full-Heusler BiAuSr$_{2}$ by r²SCAN+rVV10 → computed lowest direct bandgap including spin-orbit interaction 0.42 eV
BaPoB$_{2}$O$_{6}$ in R$\bar{3}$ by r²SCAN → computed lowest direct bandgap including spin-orbit interaction 3.10 eV
SnBe$_{2}$K$_{2}$F$_{8}$ in R$\bar{3}$m by r²SCAN → computed lowest direct bandgap including spin-orbit interaction 5.04 eV
Ca$_{3}$SbP in Cmcm by r²SCAN+rVV10 → computed lowest direct bandgap including spin-orbit interaction 0.82 eV
Ag2HgO4 in I41/a by r²SCAN → computed lowest direct bandgap including spin-orbit interaction 0.95 eV
AcNaK$_{2}$Br$_{6}$ in P2$_{1}$/c by r²SCAN+rVV10 → computed lowest direct bandgap including spin-orbit interaction 5.08 eV
YRb$_{3}$Sb$_{2}$Se$_{6}$ in C2/m by r²SCAN+rVV10 → computed lowest direct bandgap including spin-orbit interaction 1.62 eV
AcCa$_{2}$TlTe$_{4}$ in P2/m by r²SCAN+rVV10 → computed lowest direct bandgap including spin-orbit interaction 1.34 eV
HgBiRbTe$_{3}$ in Cmcm by r²SCAN+rVV10 → computed lowest direct bandgap including spin-orbit interaction 0.35 eV
CsHI4 in P-1 by r²SCAN+rVV10 → computed lowest direct bandgap including spin-orbit interaction 1.56 eV
Na4PbF6 in Cmcm by r²SCAN → computed lowest direct bandgap including spin-orbit interaction 4.95 eV
Ta$_{2}$Cs$_{3}$S$_{11}$ in P2$_{1}$/c by r²SCAN+rVV10 → computed lowest direct bandgap including spin-orbit interaction 1.92 eV
AuO in C2/m by r²SCAN+rVV10 → computed lowest direct bandgap including spin-orbit interaction 0.68 eV
Hg$_{2}$GeS$_{4}$ in I$\bar{4}$2m by r²SCAN+rVV10 → computed lowest direct bandgap including spin-orbit interaction 1.44 eV
Au$_{2}$HgTe$_{2}$ in C2/m by r²SCAN+rVV10 → computed lowest direct bandgap including spin-orbit interaction 0.57 eV
CsK3ZnSb2 in P63/mmc by r²SCAN+rVV10 → computed lowest direct bandgap including spin-orbit interaction 1.38 eV
Tl2Hg2PdBr8 in C2/m by r²SCAN+rVV10 → computed lowest direct bandgap including spin-orbit interaction 1.49 eV
MgHg2F6 in P42/mnm by r²SCAN → computed lowest direct bandgap including spin-orbit interaction 2.29 eV
PtGa8O8 in Fm-3m by r²SCAN → computed lowest direct bandgap including spin-orbit interaction 2.08 eV
SnCa$_{2}$Na$_{4}$As$_{4}$ in Cc by r²SCAN+rVV10 → computed lowest direct bandgap including spin-orbit interaction 0.76 eV
BaPaPO2 in P4mm by r²SCAN → computed lowest direct bandgap including spin-orbit interaction 1.19 eV
YLiOTe in P4/nmm by r²SCAN → computed lowest direct bandgap including spin-orbit interaction 2.53 eV
Ca$_{4}$Sb$_{2}$S in I4/mmm by r²SCAN+rVV10 → computed lowest direct bandgap including spin-orbit interaction 1.18 eV
Sr5PoSe4 in I4/m by r²SCAN+rVV10 → computed lowest direct bandgap including spin-orbit interaction 2.20 eV